DFT results

- cubic Mn₂CoGe (F-43m, #216), +3% shear, axes [110] and [001]: PBEsol (remark: doubtful) DOS within ~0.2 eV of E_F 0.829 states/eV per atom, mean carrier speed at the Fermi energy 1.250 10⁵ m/s, spin polarisation of the electronic states near the Fermi level 97.18 %, maximum spin magnetic moment on a single atom 2.626 μB, strain energy 4.584 meV per atom, stress in shear 4.375 GPa
- Y2TeS (R3m): LDA DOS within ~0.2 eV of E_F 0.178 states/eV per atom, mean carrier speed at the Fermi energy 3.309 10⁵ m/s
- tetragonal Nb₂Tl (I4/mmm, #139): PBEsol DOS within ~0.2 eV of E_F 0.831 states/eV per atom, mean carrier speed at the Fermi energy 3.398 10⁵ m/s
- CuInSn (P42/mmc): r2SCAN+D3(BJ)+SOC DOS within ~0.2 eV of E_F 0.315 states/eV per atom
- cubic Nb₂CrMn (Fm-3m, #225), +2% [001] uniaxial strain, lateral dimensions fixed: HSE06 DOS within ~0.2 eV of E_F 0.709 states/eV per atom, mean carrier speed at the Fermi energy 4.764 10⁵ m/s, strain energy 7.303 meV per atom, uniaxial stress σ (positive in tension) 8.224 GPa
- hexagonal Ni₃In₂Ge (P6/mmm, #191): OFR2 DOS within ~0.2 eV of E_F 0.554 states/eV per atom
- 1T-NbSe₂ (P-3m1, #164), +1.5% [1-100] uniaxial strain, lateral dimensions fixed: r2SCAN+D3(BJ) DOS within ~0.2 eV of E_F 0.625 states/eV per atom, mean carrier speed at the Fermi energy 4.377 10⁵ m/s, strain energy 1.592 meV per atom, uniaxial stress σ (positive in tension) 1.942 GPa
- tetragonal HfIrAuSn (I-4m2, #119), fixed HfIrRhSn cell: r2SCAN DOS within ~0.2 eV of E_F 0.254 states/eV per atom, mean carrier speed at the Fermi energy 3.791 10⁵ m/s
- tetragonal MgLa₂InN (P4/mmm, #123): HSE06 DOS within ~0.2 eV of E_F 0.195 states/eV per atom, Voigt–Reuss–Hill shear modulus 46.49 GPa, Hill-averaged Young's modulus 114.7 GPa, elastic stiffness constant C11 146.2 GPa, elastic stiffness constant C12 28.22 GPa, elastic stiffness constant C13 54.11 GPa
- rhombohedral VAlO₂ (R-3m, #166): PBEsol+SOC DOS within ~0.2 eV of E_F 0.566 states/eV per atom
- C15 CaAl2 (Fd-3m): HSE12s DOS within ~0.2 eV of E_F 0.420 states/eV per atom
- cubic Rb₂NaBaF₆ (Fm-3m, #225): vdW-DF-cx (remark: doubtful: the average over energy may be far from the value at the Fermi level itself, and can even change the other way) DOS within ~0.2 eV of E_F 1.430 states/eV per atom
- orthorhombic InAu₂Bi (Pmmn, #59): AM05 DOS within ~0.2 eV of E_F 0.391 states/eV per atom
- MoPt (Pmma), -1.6% biaxial strain in the (010) plane: r2SCAN DOS within ~0.2 eV of E_F 0.692 states/eV per atom, mean carrier speed at the Fermi energy 3.813 10⁵ m/s, strain energy 15.78 meV per atom, direction-averaged in-plane stress σ_ip (positive for tension) -10.26 GPa
- W2TaB2 (P4/mbm): LDA DOS within ~0.2 eV of E_F 0.483 states/eV per atom
- MgTa2Sn (P4/mmm): optB86b-vdW DOS within ~0.2 eV of E_F 0.415 states/eV per atom, mean carrier speed at the Fermi energy 4.528 10⁵ m/s
- tetragonal Ti₄Cr (I4/m, #87): PBEsol DOS within ~0.2 eV of E_F 1.411 states/eV per atom
- CaLa2PtO (P4/mmm): HSE06 DOS within ~0.2 eV of E_F 0.543 states/eV per atom
- tetragonal Fe₃GaAl₂ (P4/mmm, #123), -3.6% (001) biaxial strain: r2SCAN DOS within ~0.2 eV of E_F 0.615 states/eV per atom, spin polarisation of the electronic states near the Fermi level -45.84 %, maximum spin magnetic moment on a single atom 2.713 μB, strain energy 1.784 meV per atom, direction-averaged in-plane stress σ_ip (positive for tension) 7.720 GPa
- trigonal CaNi₂AgZn₂ (P-3m1, #164): r2SCAN+rVV10 DOS within ~0.2 eV of E_F 0.471 states/eV per atom
- orthorhombic ordered Sn₀.₅Ge₀.₅Se₂ (Cmmm, #65): PBEsol DOS within ~0.2 eV of E_F 0.421 states/eV per atom
- tetragonal Zr₂ZnGa (P4/mmm, #123), fixed Zr₂ZnAl cell: HSE06 DOS within ~0.2 eV of E_F 0.712 states/eV per atom, mean carrier speed at the Fermi energy 3.648 10⁵ m/s
- orthorhombic ZrTiMo₂N₄ (Pmmm, #47): r2SCAN DOS within ~0.2 eV of E_F 0.579 states/eV per atom
- Nb2VMo (Fm-3m): rSCAN DOS within ~0.2 eV of E_F 1.248 states/eV per atom, mean carrier speed at the Fermi energy 4.942 10⁵ m/s